Task: estimate the PET-OMAD-S (machine-learned potential) result for a neutral Ru vacancy (site 1 of 2) in Ti5Ru4Ga (P4/mmm) (40-atom cell, from the pure elements).
Answer: E<sub>f</sub> 2.89 eV

Task: estimate the r2SCAN+rVV10 result for a neutral Cl vacancy in Cs2PbCl2At2 (I4/mmm) (35-atom cell, from the pure elements) (remark: doubtful: it includes the strain energy of another functional's geometry).
Answer: E<sub>f</sub> 3.73 eV

Q: What does DFT (r2SCAN) give for a neutral Pd-on-Al antisite (10-fold site) in SrPd4Al8 (C2/m) (26-atom cell, from the pure elements)?
A: The E<sub>f</sub> is -0.17 eV.

Task: estimate the MACE-MPA-0 (machine-learned potential) result for a neutral Vac<sub>Rh</sub> center in CaMg<sub>2</sub>Rh (Cmcm, no. 63) (supercell size: 32 atoms, reference: pure elements).
Answer: E<sub>f</sub> 1.50 eV

Task: estimate the hybrid DFT (HSE06) result for a neutral Vac<sub>Ge</sub> center (next to 4 Si) in ordered Ge<sub>1.5</sub>Si<sub>3.5</sub>C (P3m1, no. 156) (supercell size: 48 atoms, reference: pure elements) (remark: doubtful: it includes the strain energy of another functional's geometry).
Answer: E<sub>f</sub> 2.11 eV

Q: What does DFT-LDA give for a neutral Zn vacancy in CsKZnSn (Ama2) (32-atom cell, from the pure elements) (remark: doubtful: it includes the strain energy of another functional's geometry)?
A: The E<sub>f</sub> is 0.72 eV.

Task: estimate the rev-vdW-DF2 result for a neutral Vac<sub>B</sub> center in NbBSe (R-3m, no. 166) (supercell size: 24 atoms, reference: pure elements).
Answer: E<sub>f</sub> 2.39 eV

Q: What does vdW-DF3-opt1 give for a neutral Nb vacancy (next to 4 C and 1 N) in TiNbCN (P-6m2) (36-atom cell, from the pure elements) (remark: doubtful: it includes the strain energy of another functional's geometry)?
A: The E<sub>f</sub> is 4.50 eV.

Task: estimate the DFT (r2SCAN) result for a neutral Ti<sub>V</sub> center (site 2 of 2) in Ti<sub>2</sub>V<sub>2</sub>CrC<sub>5</sub> (R3m, no. 160) (supercell size: 40 atoms, reference: pure elements) (remark: doubtful: it includes the strain energy of another functional's geometry).
Answer: E<sub>f</sub> -0.28 eV

Q: What does DFT (r2SCAN) give for a neutral Pd-on-Ga antisite (4-fold site) in Y2Pd4Ga3Ge (P-4m2) (30-atom cell, from the pure elements)?
A: The E<sub>f</sub> is 0.47 eV.

Task: estimate the r2SCAN+SOC result for a neutral Al<sub>Ag</sub> center (site 1 of 3) in LaAg<sub>6</sub>Al<sub>6</sub> (C2/m, no. 12) (supercell size: 26 atoms, reference: pure elements) (remark: doubtful: it includes the strain energy of another functional's geometry).
Answer: E<sub>f</sub> 0.09 eV

Task: estimate the DFT (r2SCAN) result for a neutral Vac<sub>Pt</sub> center (next to 8 Pt and 4 Rh) in RhPt<sub>6</sub>Au (P4/mmm, no. 123) (supercell size: 32 atoms, reference: pure elements).
Answer: E<sub>f</sub> 0.87 eV

Q: What does SevenNet-0 (machine-learned potential) give for a neutral Ca interstitial in SrCa2Ag9 (C2/m) (36-atom cell, from the pure elements)?
A: The E<sub>f</sub> is 1.30 eV.

Q: What does DFT-LDA give for a neutral Vac<sub>Pd</sub> center (site 1 of 3) in PtPd<sub>3</sub>Ni<sub>4</sub>Si<sub>8</sub> (Pm, no. 6) (supercell size: 32 atoms, reference: pure elements) (remark: doubtful: it includes the strain energy of another functional's geometry)?
A: The E<sub>f</sub> is 2.62 eV.

Task: estimate the PET-OMAD-S (machine-learned potential) result for a neutral Vac<sub>Ge</sub> center (site 1 of 7) in SnGe<sub>13</sub> (Imm2, no. 44) (in the germanium-rich limit, using a cell of 28 atoms).
Answer: E<sub>f</sub> 1.53 eV

Task: estimate the DFT (r2SCAN) result for a neutral Te vacancy (site 2 of 4) in Cd4ZnSTe4 (Cm) (30-atom cell, from the pure elements).
Answer: E<sub>f</sub> 2.56 eV

Q: What does r2SCAN+rVV10 give for a neutral Sr vacancy in Sr2Pd4GeAs3 (P-4m2) (30-atom cell, from the pure elements) (remark: doubtful: it includes the strain energy of another functional's geometry)?
A: The E<sub>f</sub> is 4.29 eV.

Task: estimate the rMS-RPBEl result for a neutral Vac<sub>Na</sub> center in NaIrPb<sub>2</sub>O<sub>6</sub> (R3, no. 146) (supercell size: 40 atoms, reference: pure elements) (remark: doubtful: it includes the strain energy of another functional's geometry).
Answer: E<sub>f</sub> 2.93 eV

Task: estimate the DFT (PBEsol) result for a neutral Vac<sub>Y</sub> center in YNiSi (I4<sub>1</sub>md, no. 109) (supercell size: 30 atoms, reference: pure elements).
Answer: E<sub>f</sub> 4.79 eV

Q: What does AM05 give for a neutral Vac<sub>Sn</sub> center in Pt<sub>9</sub>InSn<sub>2</sub> (P4/mmm, no. 123) (supercell size: 24 atoms, reference: pure elements) (remark: doubtful: it includes the strain energy of another functional's geometry)?
A: The E<sub>f</sub> is 3.40 eV.

Task: estimate the MACE-MPA-0 (machine-learned potential) result for a neutral Pd<sub>Si</sub> center in PtPdSi (P4/nmm, no. 129) (supercell size: 24 atoms, reference: pure elements).
Answer: E<sub>f</sub> 2.20 eV

Task: estimate the hybrid DFT (HSE06) result for a neutral Vac<sub>Zn</sub> center in Mg<sub>3</sub>CdZn<sub>2</sub>O<sub>6</sub> (C222, no. 21) (supercell size: 48 atoms, reference: pure elements) (remark: doubtful: it includes the strain energy of another functional's geometry).
Answer: E<sub>f</sub> 7.05 eV

Q: What does hybrid DFT (HSE06) give for a neutral Vac<sub>O</sub> center (site 2 of 5) in CrPO<sub>5</sub> (Cc, no. 9) (supercell size: 28 atoms, reference: pure elements) (remark: doubtful: it includes the strain energy of another functional's geometry)?
A: The E<sub>f</sub> is 1.76 eV.

Q: What does PET-OMat-S (machine-learned potential) give for a neutral Se vacancy (next to 3 Mn) in SrCuMnSe3 (P21/m) (24-atom cell, from the pure elements)?
A: The E<sub>f</sub> is 1.12 eV.

Task: estimate the PET-OMAD-S (machine-learned potential) result for a neutral Cu<sub>Ti</sub> center in TiNi<sub>2</sub>CuAl<sub>2</sub> (Amm2, no. 38) (supercell size: 24 atoms, reference: pure elements).
Answer: E<sub>f</sub> 0.07 eV

Task: estimate the DFT (r2SCAN) result for a neutral Cu<sub>Al</sub> center (10-fold site) in YbCu<sub>4</sub>Al<sub>8</sub> (Immm, no. 71) (supercell size: 26 atoms, reference: pure elements).
Answer: E<sub>f</sub> -0.36 eV

Q: What does DFT (PBEsol) give for a neutral La vacancy (14-fold site) in La5Pd2Ga (Fmmm) (32-atom cell, from the pure elements)?
A: The E<sub>f</sub> is 1.11 eV.

Q: What does rVV10 give for a neutral Vac<sub>Bi</sub> center (next to 4 S and 2 Te) in Bi<sub>3</sub>SbS<sub>2</sub>Te<sub>4</sub> (P1, no. 1) (supercell size: 30 atoms, reference: pure elements)?
A: The E<sub>f</sub> is 2.20 eV.

Q: What does AM05 give for a neutral C<sub>i</sub> center in TiTe (I4<sub>1</sub>md, no. 109) (in the titanium-rich limit, using a cell of 36 atoms) (remark: doubtful: it includes the strain energy of another functional's geometry)?
A: The E<sub>f</sub> is 2.03 eV.

Q: What does hybrid DFT (HSE06) give for a neutral Mg-on-In antisite (site 2 of 2) in MgIn2SnO6 (R3) (40-atom cell, from the pure elements) (remark: doubtful: it includes the strain energy of another functional's geometry)?
A: The E<sub>f</sub> is 0.73 eV.

Task: estimate the DFT-LDA result for a neutral Vac<sub>Ca</sub> center in ordered Ba<sub>0.5</sub>Ca<sub>0.5</sub>N<sub>2</sub> (C2, no. 5) (supercell size: 24 atoms, reference: pure elements) (remark: doubtful: it includes the strain energy of another functional's geometry).
Answer: E<sub>f</sub> 3.94 eV

Task: estimate the DFT (r2SCAN) result for a neutral Vac<sub>Ca</sub> center in Ca<sub>2</sub>Au<sub>4</sub>Ga<sub>3</sub>Sn (P-4m2, no. 115) (supercell size: 30 atoms, reference: pure elements).
Answer: E<sub>f</sub> 3.21 eV